DFT results

1. amorphous InGaZnO4 of low density (5.53 g/cm³), Ga atom (bonded to 4 O; 3.76 Å from the defect) at interstitial H (charge +1; as a hydroxyl; nearest metals Zn at 2.3 Å, Zn at 2.4 Å, In at 2.5 Å, Ga at 2.7 Å and Ga at 3.4 Å): HSE06 on r2SCAN geometries (remark: such values missed their lab check; a learned potential made the glass) quadrupole coupling C_Q of ⁷¹Ga 16.5 MHz